Simulation summary

cristobalite-type PON (I212121, #24) | DFT (r2SCAN) | volumetric mass density 2.73 g cm⁻³ | formation energy ΔEcp relative to the most competing phases -57 meV atom⁻¹ | cohesive energy (E_coh) 4.94 eV atom⁻¹
tetragonal SnMoO4 (I41md, #109) | DFT (r2SCAN) | equilibrium crystal shape (ECS) elongation 1.02 | flatness of the equilibrium crystal shape 1 | percentage of total facet area from the dominant form in the equilibrium morphology 62 % | weighted surface energy γ̄ (Wulff shape) 0.87 J/m^2 | E_f of a 5 nm nanoparticle -1.833 eV atom⁻¹
monoclinic Co4Al5Si (C2/m, #12) | DFT (r2SCAN) | mean atomic volume 13.0 A^3/atom
tetragonal HfRh4In3 (I4/mmm, #139) | r2SCAN+rVV10 | ΔEf -0.72 eV atom⁻¹
kappa-phase Zr9Mo4B | DFT (r2SCAN) | rigidity modulus 48 GPa | Young's modulus of elasticity 128 GPa
HoPt2Si2 (P4/nmm), neutral Si vacancy | DFT (r2SCAN) (remark: 4f moments left out) | change in total cell magnetization due to one vacancy 0.00 μ_B
cubic Be26NiSe27 (F-43m, #216) | DFT (r2SCAN) (remark: the magnetic order is undecided) | net spin moment 0.04 Bohr magnetons per atom
cubic Sc6Os7Al16 (Fm-3m, #225) | DFT (r2SCAN) | ΔEf -0.66 eV atom⁻¹
cubic RhZn (Pm-3m, #221), (211) face | DFT (r2SCAN) | workfunction 4.60 eV
rhombohedral NbBe3 (R-3m, #166) | DFT (r2SCAN) | B0 158 GPa
tetragonal CaAg8Mg15Ga8Te32 (I-4, #82), (110) face | DFT (r2SCAN) | surface energy γ 0.33 J/m^2
orthorhombic Ho2TeSe2 (Immm, #71), neutral Se-site vacancy | r2SCAN+rVV10 (remark: 4f moments left out) | change in total cell magnetization due to one vacancy 0.00 μ_B
rhombohedral Hf4BN2 (R-3m, #166), (10-14) face | DFT (r2SCAN) | surface energy γ 2.25 J/m^2
rhombohedral ZnMnTi2O6 (R3, #146) | hybrid DFT (HSE06) | mean atomic volume 10.6 A^3/atom
orthorhombic NbCoRu (Imma, #74), (211) face | DFT (r2SCAN) | surface energy γ 2.58 J/m^2
monoclinic K2Ca2Si2O7 (C2/m, #12), (001) face | r2SCAN+rVV10 | ionization potential (semilocal DFT) 4.35 eV | semi-local DFT electron affinity (EA) 0.27 eV